Simulation summary

We ran PBEsol on Rb substituting for Cs in Cs2RuCl6 in Fm-3m (1 in 8) and found that its total magnetization of the cell is 8 μB and its maximum atom-resolved spin moment is 1.305 μB. We ran LDA on a free-standing 2D crystal of ordered GaTe₀.₅S₀.₅ and found that its electron affinity χ is 4.28 eV. When a free-standing 2D crystal of Pt1 S9 Se1 Sn4 in Cm (2 layers) is calculated with r²SCAN+D3(BJ) (remark: doubtful), the electron affinity χ is 5.06 eV. When the Au2 Pd3 Sn2(001) surface in C2/m (19.6 Å film) is calculated with r²SCAN+SOC, the average DOS within approximately ±0.2 eV of the Fermi level is 0.374 states/eV per atom. We ran HSE06 on substitutional sulfur on the nitrogen site in Mn7 N2 Pd1 in P4/mmm (1 in 8) and found that its maximum atom-resolved spin moment is 4.181 μB. We ran r²SCAN+rVV10 on substitutional zinc on the aluminum site (site 2 of 3) in ordered In₀.₆₂₅Al₀.₃₇₅As in Cm (1 in 6) (remark: doubtful: it includes the strain energy of another functional's geometry) and found that its substitution energy is 1.21 eV. When the Ca1 Ga1 Rh2 Si1(100) surface in I4mm (6.2 Å film) is calculated with PBEsol, the workfunction is 4.10 eV. When Mo1 Ti5 Zn4 in P4/mmm is calculated with PBEsol, the heat of formation is -0.21 eV per atom.